Calculated properties

Task: estimate the PBEsol ΔSCF on r2SCAN+rVV10 geometries result for a C atom (in C9H17N2Zr; bonded to 3 H and N; one of 4 alike) of the adsorbed product of the step O-H* + ZrCp(NMe2)3 → O-Zr(C5H5)(NMe2)2* + HNMe2 on hydroxylated β-Ga$_2$O$_3$(010) surface with 5.8 terminal and 5.8 bridging OH groups per nm² (adsorbed at a surface density of 0.73 × 10¹⁴ per cm²) (remark: not checked against measurements; the product may have lower forms).
Answer: C 1s core-level shift relative to C bonded to 3 H and N in gas-phase ZrCp(NMe2)3 -0.50 eV

Q: What does G0W0@ωB97X-D3(BJ)//ωB97X-D3(BJ) give for gaseous Hf(NMe2)2(OH) (name: bis(dimethylamido)(hydroxo)hafnium) (remark: not checked against measurements)?
A: The E$_B$ of occupied level 7 (numbered from the HOMO, degenerate levels grouped) is 11.9 eV, the E$_B$ of occupied level 8 (numbered from the HOMO, degenerate levels grouped) is 12.8 eV, the E$_B$ of occupied level 9 (numbered from the HOMO, degenerate levels grouped) is 13.2 eV, the E$_B$ of occupied level 10 (numbered from the HOMO, degenerate levels grouped) is 13.7 eV, the E$_B$ of occupied level 11 (numbered from the HOMO, degenerate levels grouped) is 15.0 eV and the E$_B$ of occupied level 12 (numbered from the HOMO, degenerate levels grouped) is 15.3 eV.

Q: What does RPBE give for Ag diffusion along the Σ3(111)[1$\bar{1}$0] symmetric tilt GB in bcc Mo (remark: the same calculation in r2SCAN missed its lab check)?
A: The segregation energy relative to the most stable site in bulk Mo (negative = favourable) is -1.21 eV.

Q: What does rev-vdW-DF2 give for SiH$_3$Cl on Si-terminated C54 TiSi$_2$(111) with preadsorbed C$_6$H$_6$ (1.7 nm⁻²) (periodic surface cell of 1.82 square nanometres) (remark: this method missed its lab check on clean surfaces; a pose with a barely broken bond is lower; an adsorbed state may be short-lived)?
A: The adsorption energy E$_{ads}$ (negative = bound) is -0.54 eV.

Q: What does HSE06 give for an N dangling bond (backed by three Ga) with added OH near the interface of Si3N4 on the polar faces of GaN (1.0 Å into the GaN from interface 2, the N face, (000-1), of GaN against Si3N4) (remark: one site in one model; the site was built around H, so may be tight; a lower structure may be missing; a nearby site is lower; a lower state of another sort isn't counted; its depth differs with its charge; not checked against measurements)?
A: The energy released on binding a free OH radical (positive if bound), charge 0 throughout is 2.02 eV, the binding energy (positive if bound) relative to a free OH radical, Fermi level at mid-gap of GaN is 1.80 eV and the E$_b$ (positive = bound) vs. free OH radical, E$_F$ = E$_{CBM}$ of GaN is 0.19 eV.

Q: What does rev-vdW-DF2//r2SCAN+rVV10 give for the reaction O-Al(OiPr)2* + H2O → O-Al(OH)(OiPr)* + iPrOH (co-reactant's ligand exchange; following O-H* + Al(OiPr)3 → O-Al(OiPr)2* + iPrOH; the grafted Al is bonded to one O and one OH of the surface) on (101) face of α-cristobalite (SiO$_2$) bearing 4.9 single silanols (≡Si–OH) per square nanometre (computational cell spanning 1.63 nm^2) (remark: r2SCAN+rVV10 missed its lab check on barriers; the path ends above the lowest product, and the step's own rise may be far lower)?
A: The overall barrier height including desorption, max(E$_j$ − E$_i$) over all states i and later states j is 2.11 eV.

Q: What does PBEsol give for the band of the bend of CH bonded to two C and Ru (mixed with the bend of OH bonded to two Al; the 5th highest in wavenumber of 5 such; 5 modes per cell) at the reacting site after the step O-H* + Ru(EtCp)2 → O-Ru(EtCp)* + EtCpH on OH-terminated α-Al$_2$O$_3$(0001) with 15.3 bridging OH nm⁻² (slab model with a cell area of 1.4 nm²) (remark: not checked against measurements; the product may have lower forms)?
A: The IR intensity per cell from the dynamic dipole normal to the surface is 76 km/mol.

Task: estimate the rev-vdW-DF2 result for an ordered monolayer of the carboxylic acid C12H24O2 (R-COOH → RCOO* + H*, R = undecyl, H* on a surface anion) on adsorbate-free wurtzite-structure ZnO(10$\bar{1}$0) (molecules packed at 2.98 per nm², 1 to a cell) (remark: this kind of calculation missed its lab check; such changes were mostly too negative).
Answer: work function shift relative to the uncoated surface, from the vacuum potential step in the absence of band bending -0.70 eV

Q: What does PBE0-D3(BJ)/SMD//B3LYP-D4 with 12 explicit outer waters give for the ligand substitution [Hf(OH)$_2$(H$_2$O)$_6$]²⁺ + C$_{10}$H$_{16}$N$_2$O$_8$ ⇄ [Hf(C$_{10}$H$_{14}$N$_2$O$_8$)(H$_2$O)$_2$]²⁺ + 6 H$_2$O in aqueous medium (ligand, in any protonation state: ethylenediaminetetraacetate) (remark: not checked against measurements, and ωB97M-V/SMD's mean absolute error on binding constants is 2.5 log units)?
A: The base-10 logarithm of the equilibrium constant at 25 °C is 20.0.

Task: estimate the HSE06 ΔSCF result for an O atom (bonded to 2 Ga at 1.85 to 1.90 Å and 1 Al at 1.89 Å; 1.9 Å from the defect's centre; 0.1 Å into the amorphous Al2O3 from the interface) at a Ga dangling bond (backed by two As and one O) (charge +1; 1.1 Å into the GaAs from the interface) in a stack of Al2O3 on Ga-terminated GaAs(001) (remark: atoms' shifts narrowly missed their lab check; one small model of the interface).
Answer: O 1s core-level shift with respect to the mean binding energy in the interior of a-Al$_2$O$_3$ without the defect -0.38 eV

Task: estimate the RPBE ΔSCF on r2SCAN+rVV10 geometries result for a C atom (bonded to 2 C and Si) of intact adsorbed SiPh(OMe)3 on bare Cu(111) (coverage 0.67 per nm²) (remark: its lab check passed, but had no case like this).
Answer: C 1s BE (vs. E$_F$, one-point calibration to experiment) 284.15 eV

Task: estimate the ωB97X-D3(BJ) result for an intermediate of the gas-phase ligand exchange NbH3Cp2 + AlCl3 → NbH3CpCl + AlCpCl2 (singlet, with both the reactant and the product bonds).
Answer: ΔS(298 K, 1 bar) relative to separated reactants -167.2 J/(mol K), length of the additional Nb-Cl bond between the two reactants 2.71 Å, Mayer bond index of the additional Nb–Cl bond joining the two reactants 0.41 and net charge of the first reactant fragment from Hirshfeld population analysis 0.07 e

Task: estimate the result of a mean-field microkinetic model on r2SCAN+rVV10//rev-vdW-DF2 (worse than guessing on published processes) for plasma-free ALD of ZrSi$_2$ on the Si-terminated (021) face of ZrSi$_2$ (axes ordered c < a < b) with alternating ZrF$_4$ and SiH$_3$CH$_3$ pulses, ZrF$_4$ first (doses: 10 Pa for 2 s then 100 Pa for 10 s, with 5 s purges) (remark: this model missed its lab check; saturation is unsure, as dense layers rebuild the surface; no growth of ZrSi2, with solid C favoured; that may be false, as this functional puts deposition too far uphill; not yet steady).
Answer: net Si GPC at 400 °C 0.00 atoms/nm² and net Zr GPC at 400 °C 0.00 atoms/nm²

Q: What does rev-vdW-DF2 give for Sc(Me-amd)3 adsorbed on Sc/Si-terminated ScSi(010) (axes c < a < b) (Me-amd: N,N'-dimethylacetamidinate) (remark: this method missed its lab check)?
A: The adsorption energy E$_{ads}$ (negative = bound) is -4.05 eV and the reaction energy to form it from solid scandium and gaseous CH$_4$, NH$_3$ and H$_2$ is 5.89 eV.

Q: What does detailed balance with unit sticking on r2SCAN+rVV10//rev-vdW-DF2 give for adsorbed CH$_3$CH$_2$NHCH$_3$ on Co/Si-terminated CoSi$_2$(110) (remark: the same calculation in rev-vdW-DF2 missed its lab check on binding energies)?
A: The lg(k$_{des}$/s⁻¹) at T = 200 °C is 3.9, the lg(k$_{des}$/s⁻¹) at T = 300 °C is 6.1 and the lg(k$_{des}$/s⁻¹) at T = 400 °C is 7.7.

Q: What does HSE06 give for a Fe substitutional on Hf in ordered Hf$_{0.5}$Zr$_{0.5}$O$_2$ (space group Pc) (spin-polarized, total moment 6 μB at charge state 0 and 5 μB at charge state -1) (remark: the same atoms are lower as another defect; the spin is unsure; such energies were too low in their lab check)?
A: The vertical optical emission energy, conduction band to defect, charge 0 before capture is 3.45 eV.

Task: estimate the r2SCAN result for a Cu substitutional on Ti in rutile titanium dioxide (space group P4$_2$/mnm) (spin-polarized, total moment 1 μB at charge state -2 and 0 μB at charge state -3) (remark: depends on the cell's size; the host also self-traps holes; from an extrapolated curve; such barriers missed their lab check, and real ones can be far lower).
Answer: classical h⁺ capture barrier (CCD curve crossing, q$_{initial}$ = -3) 0.54 eV

Task: estimate the harmonic transition-state theory on rev-vdW-DF2 result for the decomposition of the NH adsorbate to H and N adatoms on aluminum-terminated NiAl(100) (remark: this method missed its lab check on barriers).
Answer: log10 of the rate constant of the forward reaction in s⁻¹ at 200 °C -1.8, log10 of the rate constant of the forward reaction in s⁻¹ at 300 °C 0.9, log10 of the rate constant of the forward reaction in s⁻¹ at 400 °C 2.8 and log10 of the reverse rate constant in s⁻¹ at 300 °C, per site at unit coverages -2.9

Q: What does r2SCAN give for an O atom (bonded to 4 In; 3.38 Å from the defect) at an O vacancy with one H 2.5 Å away (charge -1; as H on metal; the missing O was bonded to 3 In and 1 Ga; the metals nearest to the vacant site are Ga at 1.6 Å, In at 2.1 Å, In at 2.2 Å, In at 2.4 Å and In at 3.6 Å) in a-In–Ga–Zn–O with cation ratio In:Ga:Zn = 10:1:1 (remark: not checked against measurements; a learned potential made the glass; the structure isn't a minimum in HSE06; metals trap two of the electrons, and in HSE06 such forms are almost never as stable as charge +1; without the cell's charged background, about 0.2 eV higher per unit of positive charge; with the core hole its sign may differ)?
A: The initial-state chemical shift of the O 1s binding energy from its mean in the defect-free film is 0.20 eV and the O 1s binding energy shift without final-state effects, relative to the same atom in the absence of the defect is 0.10 eV.

Task: estimate the LDA result for a parallel bilayer of MoSi2N4 midway between AbBcBbA BcCaCcB and AbBcBbA CaAbAaC stacking (at -2% biaxial strain, sites lettered from the bottom, anions in capitals) (remark: not checked against measurements).
Answer: E − E(AbBcBbA BcCaCcB) 7.90 meV per unit cell and interlayer distance between facing atomic planes 3.103 Å

Task: estimate the HISS result for interstitial H near the interface of GeO2 on Ge(111) (5.8 Å into the amorphous GeO2 from interface 1, bonded to 1 O at charge +1, bonded to 1 O at charge -1, Fermi level at the VBM of Ge, against H2 molecules) (remark: one site in one model; includes a wider rearrangement of the stack; its depth differs with its charge; not checked against measurements).
Answer: formation energy of the +1 charge state -0.26 eV

Q: What does r2SCAN give for H migration by the interstitial mechanism in MoSi2 (space group I4/mmm) (remark: not checked against measurements)?
A: The migration energy for three-dimensional diffusion excluding zero-point energy is 0.77 eV and the 3D migration energy barrier E$_m$ with zero-point correction is 0.73 eV.

Q: What does harmonic transition-state theory on RPBE//rev-vdW-DF2 give for the reaction Ti(CH3)(NH3)Cp2* → Ti(CH3)Cp2* + NH3* on N/Ti-terminated TiN(100)?
A: The log10 of the rate constant of the forward reaction in s⁻¹ at 200 °C is 9.1, the log10 of the rate constant of the forward reaction in s⁻¹ at 300 °C is 9.8, the log10 of the rate constant of the forward reaction in s⁻¹ at 400 °C is 10.4 and the log10 of the reverse rate constant in s⁻¹ at 300 °C, per site at unit coverages is 12.5.

Q: What does rev-vdW-DF2 give for the reaction CH$_4$* → CH$_3$* + H* on Co/Si-terminated CoSi(100) precovered with 6.8 CH$_3$ per nm² (periodic surface cell of 1.17 square nanometres) (remark: this method missed its lab check on clean surfaces' barriers)?
A: The energy barrier for the surface reaction from the adsorbed initial state is 1.05 eV, the saddle-point energy with respect to the gaseous reactant is 0.87 eV and the change in apparent activation energy relative to the clean surface, both measured from the gas phase is 0.41 eV.

Q: What does RPBE//rev-vdW-DF2 give for CH adsorbed on Ir(111) precovered with 3.9 N per nm² (1.03 nm² cell) (remark: the same calculation in rev-vdW-DF2 missed its lab check on clean surfaces)?
A: The formation energy (reference species: CH$_4$(g), H$_2$(g)) is 1.24 eV and the change in adsorption energy relative to the clean surface (positive = weaker binding) is 0.42 eV.

Task: estimate the r2SCAN result for Sc on Ga's site at the threading edge (a-type) dislocation in gallium nitride (GaN) (space group P6$_3$mc) (Burgers vector 1/3⟨11-20⟩, line along [0001], glide plane (1-100), core structure: 5/7 ring, one defect per 10.4 Å of line) (remark: this method missed its lab check in Si).
Answer: segregation energy to the dislocation for charge state 0, sign chosen so that positive means attraction 1.00 eV

Task: estimate the r2SCAN result for Ag on C's site in Si2CN4 (space group Aea2).
Answer: nearest-neighbour Ag–N distance, charge state +1 1.98 Å, off-center displacement of Ag (charge state +1) 1.34 Å, nearest-neighbour Ag–N distance, charge state -1 1.88 Å, off-center displacement of Ag (charge state -1) 0.73 Å, nearest-neighbour Ag–N distance, charge state -2 1.98 Å and off-center displacement of Ag (charge state -2) 0.80 Å

Q: What does r2SCAN give for an O atom (bonded to 3 In at 2.10 to 2.12 Å) in a-In-Zn-O (cation ratio In:Zn = 5:1) (sample 6, generated by quenching, no defect introduced) (remark: such values missed their lab check; a learned potential made the glass)?
A: The electric quadrupole coupling constant C_Q of the O-17 nucleus is 4.86 MHz and the quadrupolar asymmetry is 0.61.

Task: estimate the HISS result for Ga vacancy near the pseudomorphic Al$_{0.25}$Ga$_{0.75}$N/GaN(0001) interface (1.0 Å into the Al$_{0.25}$Ga$_{0.75}$N from interface 2, the N-face (000$\bar{1}$) of GaN against Al$_{0.25}$Ga$_{0.75}$N, site bonded to 4 N) (remark: one site in one model; a metastable level in HSE06; the defect moves or rebonds away from this site; not converged with the cell's size; the same calculation in HSE06 missed its lab check).
Answer: +3/+2 CTL relative to the GaN VBM 1.33 eV

Task: estimate the LAK on r2SCAN geometries result for an O atom (bonded to 1 Ga and 2 Zn; 3.71 Å from the defect) at interstitial H (charge +1; as a hydroxyl; nearest metals Zn at 2.3 Å, Zn at 2.3 Å, Ga at 2.4 Å, Zn at 2.5 Å and Ga at 3.0 Å) in a-Ga-Zn-O (cation ratio Ga:Zn = 1:1) (remark: such values missed their lab check; a learned potential made the glass).
Answer: electric quadrupole coupling constant C_Q of the O-17 nucleus -3.49 MHz

Task: estimate the r2SCAN result for a Ga atom (bonded to 4 O; 3.05 Å from the defect) at interstitial H (charge -1; as a hydroxyl; nearest metals Zn at 2.5 Å, Ga at 2.5 Å, Zn at 2.6 Å, Ga at 2.8 Å and Ga at 3.0 Å) in a-Ga-Zn-O (cation ratio Ga:Zn = 5:1) (remark: such values missed their lab check; a learned potential made the glass; metals trap two of the electrons).
Answer: ⁷¹Ga QCC (C_Q) -19.0 MHz and quadrupolar asymmetry 0.66

Q: What does r2SCAN on HSE06 geometries give for a Hf substitutional on Al complexed with a Ga substitutional on Al in aluminum nitride (AlN) (charge 0, spin 1/2, about C1 symmetry, nucleus: Al with 4 N at 1.87 to 1.90 Å, 5.34 Å from the atom with the most spin) (remark: the isotropic part lacks core polarization)?
A: The ²⁷Al isotropic hyperfine coupling constant is 26.5 MHz and the ²⁷Al anisotropic hyperfine constant b (A∥ = a + 2b) is 1.24 MHz.